{"formula": "MgZn₇Se₂Te₆", "sg": "#1", "case": "neutral interstitial Te, 32-atom simulation cell, with respect to the elemental phases", "xc": "r2SCAN+rVV10", "defect formation energy [eV]": 2.2}
{"formula": "SnGeSi₄N₈", "sg": "#82", "case": "neutral interstitial Si, 56-atom simulation cell, with respect to the elemental phases", "xc": "DFT (r2SCAN)", "remark": "doubtful: the cell isn't fully relaxed", "defect formation energy [eV]": 5.8}
{"formula": "Cu₂BiInSe₄", "sg": "#121", "case": "neutral Cu on the In site, 32-atom simulation cell, with respect to the elemental phases", "xc": "DFT-PBEsol", "defect formation energy [eV]": 1.2}
{"formula": "Sc2Rh5P2", "sg": "P4/mmm", "case": "neutral Sc-on-P antisite, 36-atom cell, from the pure elements", "xc": "hybrid DFT (HSE06)", "remark": "doubtful: it includes the strain energy of another functional's geometry", "defect formation energy [eV]": 2.7}
{"formula": "TiNiAl2", "sg": "P3m1", "case": "neutral O interstitial, 36-atom cell, from the pure elements", "xc": "DFT-PBEsol", "defect formation energy [eV]": -3.2}
{"formula": "Y₅Rh₂Pt", "sg": "#69", "case": "neutral Rh vacancy, 32-atom simulation cell, with respect to the elemental phases", "xc": "PET-MAD-S 1.6 (machine-learned potential)", "remark": "doubtful: it relaxed to a cell whose proportions differ from the given one's by over 8%", "defect formation energy [eV]": 2.3}
{"formula": "ScIn6GaN8", "sg": "C2/m", "case": "neutral N vacancy (site 3 of 4), 32-atom cell, from the pure elements", "xc": "DFT (LDA)", "remark": "doubtful: it includes the strain energy of another functional's geometry", "defect formation energy [eV]": 2.3}
{"formula": "Zr₆RhSb₂", "sg": "#157", "case": "neutral interstitial Rh, 27-atom simulation cell, with respect to the elemental phases", "xc": "DFT-PBEsol", "defect formation energy [eV]": 1.5}
{"formula": "Mn₂Au₉Ag", "sg": "#123", "case": "neutral Mn on the Au site (site 1 of 4), 24-atom simulation cell, with respect to the elemental phases", "xc": "SOGGA", "remark": "not the ground state; doubtful: it includes the strain energy of another functional's geometry", "defect formation energy [eV]": 0.2}
{"formula": "Nb₆CP₂", "sg": "#12", "case": "neutral Nb vacancy (14-fold site), 27-atom simulation cell, with respect to the elemental phases", "xc": "optB88-vdW", "remark": "doubtful: it includes the strain energy of another functional's geometry", "defect formation energy [eV]": 3.1}
{"formula": "Mg4YPt2", "sg": "P42/mnm", "case": "neutral B interstitial, 28-atom cell, from the pure elements", "xc": "DFT (r2SCAN)", "defect formation energy [eV]": 1.0}
{"formula": "In₄GaB₂As₇", "sg": "#44", "case": "neutral As vacancy (next to 4 In), 28-atom simulation cell, with respect to the elemental phases", "xc": "DFT (r2SCAN)", "defect formation energy [eV]": 1.9}
{"formula": "Pb₄S₃Se", "sg": "#47", "case": "neutral interstitial Pb, 32-atom simulation cell, with respect to the elemental phases", "xc": "DFT (LDA)", "remark": "doubtful: it includes the strain energy of another functional's geometry", "defect formation energy [eV]": 2.1}
{"formula": "WMoSiGe3", "sg": "Cm", "case": "neutral W vacancy, 36-atom cell, from the pure elements", "xc": "DFT-PBEsol", "defect formation energy [eV]": 1.9}
{"formula": "In₇P₃As₄", "sg": "#160", "case": "neutral In vacancy (site 4 of 7), 42-atom simulation cell, with respect to the elemental phases", "xc": "DFT-PBEsol", "remark": "doubtful", "defect formation energy [eV]": 3.4}
{"formula": "HfTiCu2Ge4", "sg": "P4mm", "case": "neutral Cu-on-Ti antisite, 32-atom cell, from the pure elements", "xc": "DFT (r2SCAN)", "defect formation energy [eV]": 3.2}
{"formula": "AuInTe2", "sg": "Pbcn", "case": "neutral Te-on-In antisite, 32-atom cell, from the pure elements", "xc": "HSE06+D3(BJ)", "remark": "doubtful: it includes the strain energy of another functional's geometry", "defect formation energy [eV]": 2.7}
{"formula": "YAuIn", "sg": "#157", "case": "neutral Y on the In site, 27-atom simulation cell, with respect to the elemental phases", "xc": "MACE-MPA-0 (machine-learned potential)", "defect formation energy [eV]": 0.5}
{"formula": "LuCr₄Al₈", "sg": "#139", "case": "neutral H in an interstitial position, 26-atom simulation cell, with respect to the elemental phases", "xc": "MACE-MPA-0 (machine-learned potential)", "defect formation energy [eV]": -0.2}
{"formula": "LaSnSe", "sg": "#139", "case": "neutral Sn vacancy, 30-atom simulation cell, with respect to the elemental phases", "xc": "hybrid DFT (HSE06)", "remark": "doubtful: it includes the strain energy of another functional's geometry", "defect formation energy [eV]": 1.0}
{"formula": "Ba₂UCu₂S₅", "sg": "#12", "case": "neutral Cu on the S site (site 1 of 3), 30-atom simulation cell, with respect to the elemental phases", "xc": "hybrid DFT (HSE06)", "remark": "doubtful: it includes the strain energy of another functional's geometry", "defect formation energy [eV]": 4.5}
{"formula": "LaZr2Ga2", "sg": "I4/mmm", "case": "neutral Ga-on-Zr antisite, 25-atom cell, from the pure elements", "xc": "hybrid DFT (HSE06)", "remark": "doubtful: it includes the strain energy of another functional's geometry", "defect formation energy [eV]": -0.8}
{"formula": "In3Ga2N5", "sg": "Cm", "case": "neutral In vacancy (site 1 of 3), 30-atom cell, from the pure elements", "xc": "MACE-MPA-0+D3(BJ) (machine-learned potential)", "defect formation energy [eV]": 5.8}
{"formula": "Ti₃Nb₃Al₁₀", "sg": "#65", "case": "neutral Ti on the Al site (next to 8 Al and 4 Nb), 32-atom simulation cell, with respect to the elemental phases", "xc": "hybrid DFT (HSE06)", "remark": "doubtful: it includes the strain energy of another functional's geometry", "defect formation energy [eV]": 0.1}
{"formula": "La₄Ge₃", "sg": "#220", "case": "neutral H in an interstitial position, 28-site supercell, μ_La at the La-rich limit", "xc": "r2SCAN+SOC", "remark": "doubtful: it includes the strain energy of another functional's geometry", "defect formation energy [eV]": -0.2}
{"formula": "tetragonal BaTiO3", "sg": "P4mm", "case": "neutral O vacancy (next to 1 Ti), 30-atom cell, from the pure elements", "xc": "DFT (LDA)", "remark": "doubtful: it includes the strain energy of another functional's geometry", "defect formation energy [eV]": 5.8}
{"formula": "Li₂SnF₆", "sg": "#136", "case": "neutral Li on the Sn site, 36-atom simulation cell, with respect to the elemental phases", "xc": "DFT-PBEsol", "defect formation energy [eV]": 9.3}
{"formula": "MgZnS₂", "sg": "#33", "case": "neutral Zn on the Mg site, 32-atom simulation cell, with respect to the elemental phases", "xc": "r2SCAN+D3(BJ)", "defect formation energy [eV]": 1.4}
{"formula": "SiBiTe₃", "case": "neutral Si on the Bi site in a sheet, 30-atom simulation cell, with respect to the elemental phases", "xc": "optB86b-vdW", "remark": "doubtful: it includes the strain energy of another functional's geometry", "defect formation energy [eV]": 1.3}
{"formula": "Sc₂Ga₂GeO₈", "sg": "#12", "case": "neutral O vacancy (next to 3 Ga and 1 Sc), 26-atom simulation cell, with respect to the elemental phases", "xc": "MACE-MPA-0 (machine-learned potential)", "defect formation energy [eV]": 5.1}
{"formula": "AgNi₅Se₈", "sg": "#119", "case": "neutral Se on the Ni site (4-fold site), 28-atom simulation cell, with respect to the elemental phases", "xc": "DFT-PBEsol", "defect formation energy [eV]": 1.3}
{"formula": "Sc₂S₃", "sg": "#15", "case": "neutral Sc vacancy (site 2 of 2), 30-site supercell, μ_Sc at the Sc-rich limit", "xc": "MS2", "remark": "doubtful: it includes the strain energy of another functional's geometry", "defect formation energy [eV]": 8.9}